*CO2 → *CO + *O on Ru(10-15) predosed with oxygen to 8.9 atoms nm⁻² (1.35 nm² surface supercell) was studied in harmonic transition-state theory on r²SCAN+rVV10//rev-vdW-DF2 (remark: the same calculation in rev-vdW-DF2 missed its lab check on clean surfaces' barriers; the layer rearranges into a higher form than its reference, and a lower one may exist; the barrier may be too high, as the path starts above the reactants' lowest state; the search may have missed a lower arrangement of the layer), where its log10(k_rev/s⁻¹) at 300 °C, per site at unit coverages equals 4.3.

the reaction IrH(PF3)4* → IrH(PF3)3* + PF3* on Ir(111) precovered with 5.6 CO per nm² (1.61 nm² cell) was studied in harmonic transition-state theory on r²SCAN+rVV10//rev-vdW-DF2 (remark: the same calculation in rev-vdW-DF2 missed its lab check on clean surfaces' barriers; no saddle was found on the path), where its log10(k_rev/s⁻¹) at 300 °C, per site at unit coverages equals -20.2 and its log₁₀ of the reaction probability per gas-surface collision at 300 °C, without blocking by the layer equals -2.0.

Within harmonic transition-state theory on optB88-vdW//rev-vdW-DF2, the Mo(321) surface step Mo(C6H6)* + O* → Mo* + cyclo[CH(O)CHCHCHCHCH]* (remark: the same calculation in rev-vdW-DF2 missed its lab check on barriers; the barrier may be far too high, as the path may not begin at the reactant's lowest pose; the path's real top is probably higher; only an estimate, as no saddle converged) is found to have a log10(k_rev/s⁻¹) at 300 °C, per site at unit coverages of 7.4.

Within harmonic transition-state theory on r²SCAN+rVV10//rev-vdW-DF2, *O3 → *O2 + *O on Rh(211) predosed with oxygen to 7.5 atoms nm⁻² (1.07 nm² surface supercell) (remark: the same calculation in rev-vdW-DF2 missed its lab check on clean surfaces' barriers; an adsorbed state may be short-lived; the layer rearranges into a higher form than its reference, and a lower one may exist; no saddle, as the path falls straight to the products; the slab's lower magnetic state isn't used) is found to have a log10(k_rev/s⁻¹) at 300 °C, per site at unit coverages of -3.1.

Within harmonic transition-state theory on rev-vdW-DF2, the reaction Ni(cyclo[C(CHCH3)CHCHCHCH])(EtCp)* → Ni(EtCp)* + cyclo[C(CHCH3)CHCHCHCH]* on Ni/Si-terminated NiSi(010) (axes b < a < c) (remark: this method missed its lab check on barriers; the surface itself rearranges) is found to have a log10(k_rev/s⁻¹) at 300 °C, per site at unit coverages of -2.7.

the reaction Co(iPr-dad)2* → Co(iPr-dad)* + iPr-dad* on Co/Si-terminated CoSi(100) precovered with 15.4 Si per nm² (1.56 nm² cell, iPr-dad: 1,4-diisopropyl-1,4-diazabutadiene) was studied in harmonic transition-state theory on optB88-vdW//rev-vdW-DF2 (remark: the same calculation in rev-vdW-DF2 missed its lab check on clean surfaces' barriers; the surface itself rearranges; the layer rearranges into a higher form than its reference, and a lower one may exist; an adsorbed state may be short-lived; the barrier may be far too high, as the path may not begin at the reactant's lowest pose; the layer is metastable; only an estimate, as no saddle converged), where its log10(k_rev/s⁻¹) at 300 °C, per site at unit coverages equals -14.4.